Calculated properties

When a (0001) surface slab of intermetallic Ti3Pb (about 10 Å thick, with In for the outermost Pb) is calculated with PBEsol, the mean distance to the nearest neighbour is 2.785 Å, the height between the outermost atoms is 7.480 Å and the distance from a replaced site to the nearest atom of the rest of the film is 2.967 Å.

When the neutral O vacancy (VO) (site 1 of 2) in barium strontium titanium oxide BaSr2Ti3O9 (P-3m1, #164) (30-atom cell) is calculated with PBEsol, the mean outward shift of the defect site's first shell of neighbours is 0.152 Å and the largest shift of a host atom is 0.185 Å.

We ran MACE-MPA-0 (machine-learned potential) on the (10-10) surface of molybdenum nitride MoN (P63/mmc, #194) (9.8 Å film) and found that its surface energy is 1.70 J/m2.

We ran r2SCAN on the (101) surface of strontium copper arsenide SrCu2As2 (I4/mmm, #139) (11.6 Å film) (remark: doubtful: it includes the strain energy of another functional's geometry) and found that its surface energy is 0.65 J/m2.